Task: estimate the HISS result for a Ga-on-Mn substitution in manganese diboride (P6/mmm, No. 191) (1 out of 8) (remark: not the ground state).
Answer: average DOS within approximately ±0.4 eV of the Fermi level 0.203 states/eV per atom, spin polarisation in the vicinity of the Fermi level 52.27 %, net spin magnetic moment per cell 24.75 μB and largest on-site spin moment 3.611 μB

Task: estimate the DFT-r2SCAN result for a neutral C vacancy defect (next to 6 Ti) in Ti2W2C3 (R3m, No. 160) (simulation box of 28 atoms) (remark: doubtful: the average over energy may be far from the value at the Fermi level itself, and can even change the other way).
Answer: average DOS within approximately ±0.4 eV of the Fermi level 0.455 states/eV per atom

Q: What does optB88-vdW give for a Cu-on-W substitution in WRh3 (P6_3/mmc, No. 194) (1 out of 6)?
A: The average DOS within approximately ±0.4 eV of the Fermi level is 0.832 states/eV per atom.

Q: What does DFT-PBEsol give for an I-on-Te substitution in HfZrCTe (P6_3mc, No. 186) (1 out of 8)?
A: The average DOS within approximately ±0.4 eV of the Fermi level is 0.286 states/eV per atom.

Task: estimate the r2SCAN+rVV10 result for YScIr6B (F-43m, No. 216).
Answer: average DOS within approximately ±0.4 eV of the Fermi level 0.456 states/eV per atom

Task: estimate the DFT-PBEsol result for Co35Sb (P-6m2, No. 187).
Answer: average DOS within approximately ±0.4 eV of the Fermi level 0.981 states/eV per atom, spin polarisation in the vicinity of the Fermi level -45.00 % and largest on-site spin moment 1.673 μB

Task: estimate the DFT-PBEsol result for Hf4AuZnC2 (P-6m2, No. 187).
Answer: average DOS within approximately ±0.4 eV of the Fermi level 0.608 states/eV per atom

Task: estimate the DFT-r2SCAN result for TiMo2Si2Ge4 (C2).
Answer: average DOS within approximately ±0.4 eV of the Fermi level 0.369 states/eV per atom and E_mix (ref. TiMo2Ge6 and TiMo2Si6, both C222) 25.86 meV atom⁻¹

Q: What does DFT (LDA) give for a F-on-O substitution in barium ruthenate (P6_3mc, No. 186) (5.56% F doping) (remark: doubtful: the cells may differ in a second way, such as a distortion that only some of them made, so their differences needn't come from the stated change)?
A: The average DOS within approximately ±0.4 eV of the Fermi level is 0.569 states/eV per atom.

Task: estimate the SOGGA11 result for a neutral Cu vacancy (9-fold site) in Hf3Cu4Si2 (P-62m) (27-atom cell).
Answer: average DOS within approximately ±0.4 eV of the Fermi level 0.366 states/eV per atom

Q: What does DFT-PBEsol give for Au3Al2 (Pnma, No. 62)?
A: The average DOS within approximately ±0.4 eV of the Fermi level is 0.225 states/eV per atom.

Q: What does HSE06+D3(BJ) give for a Hf-on-Ta substitution in 2H-tantalum diselenide (P6_3/mmc, No. 194) (1 out of 8) (remark: doubtful: the cells may differ in a second way, such as a distortion that only some of them made, so their differences needn't come from the stated change)?
A: The average DOS within approximately ±0.4 eV of the Fermi level is 0.367 states/eV per atom.

Q: What does DFT-r2SCAN give for a Zr-on-Ta substitution in TaNbSi (Fmmm, No. 69) (1 out of 12)?
A: The average DOS within approximately ±0.4 eV of the Fermi level is 0.602 states/eV per atom.

Task: estimate the r2SCAN+rVV10 result for a neutral Ni vacancy defect in LaNiAgSi2 (P4/nmm, No. 129) (simulation box of 30 atoms).
Answer: average DOS within approximately ±0.4 eV of the Fermi level 0.386 states/eV per atom

Task: estimate the DFT-PBEsol result for a neutral Mg vacancy defect in MgSc2Zn (P4mm, No. 99) (simulation box of 32 atoms).
Answer: average DOS within approximately ±0.4 eV of the Fermi level 1.073 states/eV per atom

Task: estimate the DFT-PBEsol result for a neutral Ir vacancy (site 3 of 4) in Nb2CrIr9 (P4/mmm) (48-atom cell).
Answer: average DOS within approximately ±0.4 eV of the Fermi level 0.654 states/eV per atom, spin polarisation in the vicinity of the Fermi level 23.26 %, net spin magnetic moment per cell 3.91 μB and largest on-site spin moment 1.443 μB